DFT results

Q: What does r2SCAN+U+rVV10 give for orthorhombic cobalt tin niobium oxide CoSnNbO6 (P21212)?
A: The volume is 11 Å³/atom.

Task: estimate the DFT (r2SCAN) result for trigonal CaNF (P-3m1).
Answer: volume 15 Å³/atom

Q: What does DFT (r2SCAN) give for monoclinic platinum gold zirconium oxide PtAu2ZrO5 (Pm)?
A: The volume is 13 Å³/atom.

Q: What does r2SCAN+U+rVV10 give for monoclinic cobalt tin fluoride CoSnF4 (P21/c)?
A: The volume is 14 Å³/atom.

Task: estimate the r2SCAN+rVV10 result for hexagonal titanium gold zinc antimonide Ti2AuZnSb3 (P63mc).
Answer: volume 22 Å³/atom

Task: estimate the r2SCAN+U result for orthorhombic manganese aluminum fluoride MnAlF7 (C2221).
Answer: volume 11 Å³/atom

Q: What does DFT (r2SCAN) give for orthorhombic zinc hafnium nitride Zn4HfN4 (Pnnm)?
A: The volume is 12 Å³/atom.

Q: What does hybrid DFT (HSE06) give for Mg2AsBr (I-42d)?
A: The volume is 29 Å³/atom.